First-principles data

r2SCAN meta-GGA run on orthorhombic Ga2Co3Mn3 (space group Pmmm, no. 47) finished: incompressibility = 103 GPa